Compound  Symmetry  System  Method  Remark  Result
C on Si's site near the interface of nitrided SiO2 on 4H-SiC(11-20)  -  0.9 Å into the 4H-SiC from interface 2, at a site bonded to 1 C + 2 N + 1 O  HSE06  one site in one model  spin-only total magnetic moment of the supercell, charge state 0 0.00 μ_B; shortest bond distance from the C atom, to a neighbouring O, charge state 0 1.412 Å; q_IAO(C), charge state 0 0.46 e
a-InGaZnO4 (6.9 OH/nm²)  -  surface Zn atom (bonded to 4 O; 2.6 Å below the adsorbate-free surface's top heavy atom) beside intact adsorbed ZrCl4, adsorbed at an areal density of 0.86/nm²  r2SCAN on r2SCAN+rVV10 geometries  one small patch, and a learned potential made the glass; the surface is metastable, as it has a lower form; a bond of the surface opens  ground-state q_Bader(Zn) 1.30 e; Bader charge on Zn in the core-hole state, including the charge of the hole 1.89 e
wurtzite BeO  -  v_Be, lowest-energy structure taken separately for each charge  HSE06  not checked against measurements  relaxation volume in charge state 0 2.8 Å³; biaxial strain coefficient of the formation energy, (001) plane, tensile strain positive, charge state q = 0 -86 meV/%; strain derivative of the defect formation energy for uniaxial stress along [100] (tensile strain positive), charge state 0, minimum over defect orientations -60 meV/%; strain sensitivity of the defect formation energy under [100] uniaxial tensile stress, signed maximum over orientations (q = 0) -18 meV/%
isolated HfO2(111) slab of 4 cation planes built from the cubic P-43m phase  -  no adsorbates, symmetry imposed  HSE06 on r2SCAN+rVV10 geometries  this method missed its lab check; keeps its phase only while its symmetry is held; the k-mesh can miss a band edge  ionization energy from the bulk VBM at the surface with the higher vacuum level 8.38 eV; ionisation potential from the bulk valence band maximum at the lower-vacuum-level face 8.34 eV
a-SiO2 (4.1 OH/nm²)  -  MoO2Cl2 adsorbed on a full inhibitor layer of ethanol (bound by EtOH + OH* → C2H5O* + H2O; 3.4 per nm²), A = 1.45 nm², P = 10 Pa  transition-state theory on ωB97M-V//r2SCAN+rVV10  not checked against measurements; one patch of a glass that a learned potential made; the slab has a lower form; with estimated vibrations  log10 of the equilibrium site occupancy (fraction of sites) by the intact molecule at 400 °C, neglecting reactions -8.7
zinc blende Ga0.75Sc0.25N doped with 4.17% B on the cation sites  -  fully relaxed, single Ga34Sc12B2N48 SQS  HSE06 on r2SCAN+rVV10 geometries  not checked against measurements  VBM position with the wurtzite VBM as zero, anion-aligned -0.14 eV; CBM relative to wurtzite CBM (aligned at the anions) -0.15 eV
NiSi  Pnma  Ge on Ni's site  RPBE on r2SCAN geometries  not checked against measurements  heat of solution of germanium (references: bulk Ge and bulk Ni) 3.35 eV
reaction Ru(dmbd)* + O* → Ru* + CH3C(CH2)C(CH2)(CH3)O* on Ru(10-11)  -  dmbd: 2,3-dimethylbutadiene  optB88-vdW//rev-vdW-DF2  this method puts whole depositions too far uphill  Δ_rE for separately adsorbed species 0.98 eV